pristine am-Al<sub>2</sub>O<sub>3</sub> surface, surface Al atom (bonded to 4 O, and to O of the adsorbate; 1.1 Å below the adsorbate-free surface's top heavy atom) beside intact adsorbed MeOH, adsorption density 0.90 nm⁻² by PBEsol ΔSCF on r2SCAN+rVV10 geometries (remark: one small patch, and a learned potential made the glass; at best metastable, as a reacted form is lower) => Al 2p3/2 chemical shift referenced to the substrate's own Al 2p3/2 line 0.41 eV
F_O in amorphous In-Ga-Zn-O (In:Ga:Zn = 3:1:2), at the oxygen site whose three bonds to indium measured 2.03, 2.05 and 2.08 Å before defect formation by DFT-r2SCAN (remark: a learned potential made the glass; not checked against measurements; one site in one model) => Fermi level, counted upwards from the conduction band minimum, at which the ion takes two electrons and parts into a neutral O vacancy and a distant ion (charge +1) 0.54 eV
rutile GeO2 (space group P42/mnm), interstitial Be, in the lowest form on its migration path by DFT-r2SCAN (remark: not checked against measurements) => relaxation volume (charge state +2, electron reservoir at the VBM) 7.3 Å^3, V<sub>rel</sub> (q = +2, E<sub>F</sub> = CBM) 23.8 Å^3
ordered Hf<sub>0.5</sub>Zr<sub>0.5</sub>O<sub>2</sub> (space group Pc), complex of a tantalum atom occupying a hafnium lattice site and an aluminum atom occupying a zirconium lattice site, polar orthorhombic phase, Hf and Zr in alternate (001) planes, charge +1, spin 1/2, about C1 symmetry, nucleus: Zr with 7 O at 2.04 to 2.48 Å, 2.48 Å from the atom with the most spin by r2SCAN on HSE06 geometries (remark: not checked against measurements; a lower, rearranged state exists) => ⁹¹Zr nuclear quadrupole coupling constant (NQCC) -36.9 MHz
Ir(111)-(2×2) with 0.25 ML of O in fcc sites, Br atom (in Br3Ti; bonded to Ti) of reacted TiBr4 (split into Br3Ti (on Ir and O) and Br (on Ir)), adsorption density 0.98 nm⁻² by RPBE ΔSCF on r2SCAN+rVV10 geometries (remark: not checked against measurements; other products may be lower) => Br 3d5/2 binding energy shift relative to Br bonded to Ti in gas-phase TiBr<sub>4</sub> (work function of the adsorbate-free surface added) -2.39 eV
AlAs (space group F-43m), interstitial Zn at the Al core of the 90° Shockley partial, Burgers vector 1/6⟨112⟩, line along ⟨110⟩, glide plane (111), core structure: glide set, with the double-period reconstruction, one defect per 16.1 Å of line by DFT-r2SCAN (remark: this method missed its lab check in Si; includes the potential of a charged line, which depends on the cell) => dislocation binding energy for a Fermi level 0.78 eV above the valence band maximum, positive if attractive 1.67 eV, dislocation binding energy for a Fermi level 1.29 eV above the valence band maximum, positive if attractive 1.21 eV
aqueous H<sub>2</sub>O<sub>2</sub> oxidation of Si–H in Si(SiH<sub>3</sub>)(OH)<sub>2</sub>-H with NH<sub>3</sub> present, a cluster model of Si, 1 mol dm⁻³ preassociated etchant, 3 further water molecules treated explicitly, oxidation in more than one elementary step by r2SCAN-D4/SMD//B3LYP-D4 (remark: this method missed its lab check; the change with temperature is unreliable) => log10(k<sub>Eyring</sub>/s⁻¹) per bond at 80 °C with 1 mol/L pre-associated etchant 5.0
4H-SiC, complex of a vanadium atom occupying a silicon lattice site and a fluorine atom occupying a carbon lattice site, 4H polytype, C(h) and Si(k) sites, q = +1, S = 3/2, ~C1 by r2SCAN on HSE06 geometries (remark: this charge is never the stable one; a state with opposed spins is lower; the ground state is unsure) => sum of C atomic spin populations 0.20 electrons, sum of F atomic spin populations 0.15 electrons, sum of Si atomic spin populations 0.69 electrons, sum of V atomic spin populations 1.96 electrons
Mg3CdTe4 (space group P-43m), Ca on Mg's site, an ordered alloy by r2SCAN+rVV10 with HSE06 band edges => only thermodynamically stable charge state 0.00 e
Si(100)-(2×1) with the dangling bond of each dimer atom saturated by H, band of the Si-H stretch of SiH bonded to three Si (4 modes per cell) at the reacting site after the step Si-H* + Ru(EtCp)(dmpd) → Si-Ru(EtCp)* + Hdmpd (dmpd = 2,4-dimethylpentadienyl), 1.2 nm² supercell by DFT-PBEsol (remark: the product may have lower forms) => average bond length for the stretching mode 1.510 Å
AlTi<sub>2</sub>N (space group P6<sub>3</sub>/mmc), vacancy-mediated migration of tantalum, on the Al sublattice, in a pair with one Al vacancy by DFT-r2SCAN (remark: this method missed its lab check) => activation energy of diffusion at a fixed vacancy concentration 1.02 eV
β-Si<sub>3</sub>N<sub>4</sub>, complex of a germanium atom occupying a silicon lattice site and a carbon atom occupying a silicon lattice site, charge -1, spin 1/2, about C1 symmetry, nucleus: Si with 4 N at 1.73 to 1.75 Å, 2.71 Å from the atom with the most spin by DFT-HSE06 (remark: the isotropic part lacks core polarization) => eigenvalue of A(²⁹Si) closest to zero -18.9 MHz, middle principal silicon-29 HFC value by magnitude -19.8 MHz, largest-magnitude principal value of the ²⁹Si hyperfine tensor -26.0 MHz
Pca2₁ HfO<sub>2</sub> with 3.12% La on cation sites and 1.56% H on anion sites, zero stress, one Hf<sub>31</sub>LaO<sub>63</sub>H special quasirandom structure (SQS) by DFT-HSE06 (remark: not checked against measurements) => Hill average of the bulk modulus, K<sub>H</sub> 213 GPa, polycrystalline shear modulus in the Hill approximation 114 GPa
IrSi (space group Pnma), bismuth atom occupying an iridium lattice site, chemical-potential range limited by precipitation of the pure elements or by vacancies forming spontaneously, without other compounds as competing phases by DFT-r2SCAN (remark: not checked against measurements) => solution energy of Bi under Ir-rich conditions, relative to bulk Bi 4.33 eV, solution energy of Bi under Si-rich conditions, relative to bulk Bi 2.87 eV
one Co adatom at the A step of Rh(111), the step with a square microfacet by transition-state theory on r2SCAN+rVV10 with PBEsol's prefactor (remark: this method missed its lab check on barriers; the slab's magnetism may be an artefact) => Γ<sub>edge</sub> per path for hops along the step foot at 25 °C 1500 s⁻¹, Γ<sub>edge</sub> per path for hops along the step foot at 100 °C 130000 s⁻¹, Γ<sub>edge</sub> per path for hops along the step foot at 250 °C 2.1e+07 s⁻¹, Γ<sub>edge</sub> per path for hops along the step foot at 400 °C 3.4e+08 s⁻¹
CdTe (F-43m) with Na on 1.56% of the Cd sites (2.3×10²⁰ cm⁻³), periodic array of neutral dopants, at the undoped r2SCAN+rVV10 lattice, no spin-orbit coupling by TASK on r2SCAN geometries (remark: the same calculation in HSE06 missed its lab check) => energy upshift ΔE of the fundamental absorption edge 0.173 eV, optical effective mass of the valence-band holes 0.645 m0, intraband plasma frequency 0.695 eV
alpha-quartz SiO<sub>2</sub>, complex of an oxygen vacancy and a fluorine atom occupying an oxygen lattice site, net magnetization 1 μB (q = 0), 0 μB (q = -1), metastable geometry for q = -1 by DD-r2SCAN (remark: such values missed their lab check) => Franck–Condon energy E<sub>FC</sub> in final charge state 0, from the ground-state geometry of initial charge state -1 1.46 eV, Huang–Rhys factor in charge state 0, starting from the geometry of charge state -1 34, effective mode energy in charge state 0, one-dimensional 0/-1 configuration coordinate 36 meV, Franck–Condon energy E<sub>FC</sub> in final charge state -1, from the ground-state geometry of initial charge state 0 1.47 eV, Huang–Rhys factor in charge state -1, starting from the geometry of charge state 0 32, effective mode energy in charge state -1, one-dimensional 0/-1 configuration coordinate 38 meV
reaction Co(EtCp)2(g) + 2 SiH3CH3(g) → CoSi2(s) + 2 cyclo[C(CHCH3)CHCHCHCH](g) + 2/7 cyclo[C(CCH2)CHCHCHCH](g) + 43/7 H2(g) by rev-vdW-DF2 (remark: this method missed its lab check, putting depositions too far uphill) => reaction energy without zero-point or thermal corrections 2.65 eV, reaction free energy ΔG(T = 200 °C, p<sub>i</sub> = 1 bar for each gas) -1.22 eV, reaction free energy ΔG(T = 300 °C, p<sub>i</sub> = 1 bar for each gas) -1.87 eV, reaction free energy ΔG(T = 400 °C, p<sub>i</sub> = 1 bar for each gas) -2.53 eV
AlNi (space group Pm-3m), kink in a step parallel to the [1-11] direction on the (110) facet, unreconstructed vicinal (10 7 -2), kink separation 11.6 Å, terrace width 8.5 Å, kink Al excess of +0.5 atoms relative to crystal and terraces, Al atom of coordination 11 (neighbours within 2.98 Å) by DFT-PBEsol => displacement Δz from the ideal bulk site along the outward normal of the vicinal surface 0.12 Å, mean bond strain with respect to the bulk crystal 0.8 %
BiSbTe3 (space group P2/m), interstitial B, an ordered alloy, with the pure elements as reservoirs by r2SCAN+rVV10 with HSE06 band edges (remark: an unsure finite-size correction; a lower state may be missing; not checked against measurements) => formation energy (E<sub>F</sub> = E<sub>g</sub>/2) 2.17 eV, thermodynamically stable charge state at E<sub>F</sub> = E<sub>VBM</sub> + E<sub>g</sub>/2 1 e
formation of Sc(SiHBrCl)Br<sub>2</sub> from ScBr<sub>3</sub> and SiHCl via gas-phase insertion by CCSD(T)//ωB97X-D3(BJ) (remark: the same calculation in ωB97M-V missed its lab check on transition metals' reaction enthalpies; a species has a lower isomer; the bond is only partly broken in the product) => enthalpy of reaction at 298 K -133.6 kJ/mol
Ga-Zn-O in the amorphous phase (Ga:Zn at. ratio 5:1), Ga atom (bonded to 4 O; 2.15 Å from the defect) at an O vacancy (charge 0; the missing O was bonded to 3 Ga; nearest metals Ga at 1.5 Å, Ga at 1.6 Å, Ga at 2.1 Å, Ga at 3.6 Å and Ga at 3.7 Å) by DFT-r2SCAN (remark: not checked against measurements; a learned potential made the glass; with the core hole its sign may differ) => Ga 1s binding energy shift without final-state effects, relative to the Ga average in the defect-free film 0.25 eV, Ga 1s binding energy shift without final-state effects, relative to the same atom in the absence of the defect 0.37 eV
gas-phase protolysis Cu(P(CH3)3)Cp + HCOOH → Cu(P(CH3)3)(HCOO) + CpH by r2SCAN-D4//ωB97X-D3(BJ) (remark: the same calculation in ωB97M-V missed its lab check on activation energies; the saddle lies below the separated products) => enthalpic barrier at 298 K from infinitely separated reactants along the singlet reaction path 0.7 kJ/mol
CdTe (space group F-43m), fully relaxed (001)[100] shear deformation by DFT-r2SCAN => effective elastic constant of the slowest sound wave at shear strain γ = 25.8% 1.2 GPa
adsorbate-free Ru (0001) facet, surface Ru atom (bonded to 9 Ru, and to N of the adsorbate; 0.1 Å above the adsorbate-free surface's top heavy atom) beside intact adsorbed Zr(NEtMe)4, adsorption density 0.63 nm⁻² by r2SCAN ΔSCF on r2SCAN+rVV10 geometries (remark: its lab check passed, but had no case like this) => Ru 3d5/2 binding energy (referenced to the Fermi level, calibrated to one measured line) 279.76 eV, Ru 3d5/2 chemical shift referenced to the substrate's own Ru 3d5/2 line -0.24 eV, initial-state term of ΔE<sub>B</sub>(Ru 3d5/2) relative to the substrate line -0.23 eV, final-state relaxation term in BE(Ru 3d5/2) − BE(substrate Ru 3d5/2) -0.01 eV
hydroxylated monoclinic HfO2(-111), with 2.3 terminal OH, 2.3 bridging OH and 2.3 H2O per nm², C atom (in C6H19HfN3; bonded to 3 H and N; C-N 1.46 Å; one of 4 alike) of reacted Hf(NMe2)4 (split into C6H19HfN3 (with H from the slab, on Hf and O) and C2H7N (with H from the slab, with no bond to the surface)), coverage 0.76 per nm² by HSE06 ΔSCF on r2SCAN+rVV10 geometries (remark: its lab check passed, but had no case like this; other products may be lower) => C 1s core-level binding energy (CLBE, from the surface's pre-adsorption vacuum level, aligned to one measured peak) 289.96 eV
diffusion of the Si vacancy along the coincidence interface of tetragonal MoSi2(110) with N-terminated wurtzite AlN(000-1), domain-matched at 4:9 surface unit cells, 0.1° twist, AlN carrying strains of -2.8% and -3.1% by DFT-r2SCAN (remark: this method missed its lab check; an idealized interface) => segregation energy of the defect from the MoSi<sub>2</sub> lattice interior (negative = trapped at the boundary) -1.00 eV
unpassivated (0001) face of hexagonal La<sub>2</sub>O<sub>3</sub>, ordered monolayer of the thiol C4H10S (R-SH → RS* + H*, R = butyl, H* on a surface anion) by rev-vdW-DF2 (remark: not checked against measurements; a small difference, which magnifies errors; at one density or more, includes a rearrangement of the surface) => reaction energy ΔE<sub>r</sub> per molecule inserted into the monolayer (from 2.99 to 3.74 molecules/nm², negative if downhill) -2.7 eV, reaction energy ΔE<sub>r</sub> per molecule inserted into the monolayer (from 3.74 to 4.99 molecules/nm², negative if downhill) 0.2 eV
Si–Si bond breaking by HF attack on SiH(SiH<sub>3</sub>)<sub>2</sub>-SiH<sub>3</sub> in water (cluster model for Si), 4 added explicit waters, c(etchant) = 1 mol/L, along the associative path by DLPNO-CCSD(T)/CBS//B3LYP-D4 plus ωB97M-V/SMD solvation (remark: this method missed its lab check) => activation free energy at 25 °C (largest rise from the reactants or any earlier minimum) 135.9 kJ/mol, log10 of the pseudo-first-order Eyring rate constant per bond in s⁻¹ at 25 °C and 1 mol/L etchant -11.0
amorphous 3:2:1 indium-gallium-zinc oxide, O atom (bonded to 1 In, 1 Ga and 1 Zn; 2.46 Å from the defect) at an O vacancy (charge +2; the missing O was bonded to 1 In, 2 Ga and 1 Zn; nearest metals In at 2.3 Å, Ga at 2.3 Å, Ga at 2.4 Å, Zn at 2.9 Å and Ga at 3.0 Å) by DFT-r2SCAN (remark: such values missed their lab check; a learned potential made the glass) => nuclear quadrupole coupling constant C_Q of ¹⁷O 5.25 MHz, asymmetry parameter of the nuclear quadrupole interaction 0.42
alpha-Ge, substitutional cadmium impurity, at the measured lattice, charge -1, spin 1/2, about Cs symmetry, nucleus: Ge with 3 Ge at 2.41 to 2.45 Å and 1 Cd at 2.52 Å, 4.12 Å from the atom with the most spin, mean of 2 alike by r2SCAN on HSE06 geometries (remark: probably depends on the cell's size; sensitive to the k-mesh) => integrated spin magnetization in the atom's Voronoi volume 0.037 electrons
monoclinic Ga<sub>2</sub>O<sub>3</sub>, manganese atom occupying a gallium lattice site, Ga octahedral site, q=+1, 3 unpaired spins, no phonon scattering by free carriers, 1E20 cm-3 by PBEsol (partly with r2SCAN force constants) + T-matrix and Boltzmann transport (remark: the same calculation in r2SCAN missed its lab check on dopants that give free carriers; leaves out scattering by the defect's spin or reorientation) => average phonon-defect scattering rate at 1.5 THz due to the mass difference only 0.022 ns⁻¹, average phonon-defect scattering rate at 2 THz due to the mass difference only 0.084 ns⁻¹, average phonon-defect scattering rate at 3 THz due to the mass difference only 0.37 ns⁻¹, average phonon-defect scattering rate at 4 THz due to the mass difference only 3.0 ns⁻¹, average phonon-defect scattering rate at 6 THz due to the mass difference only 4.1 ns⁻¹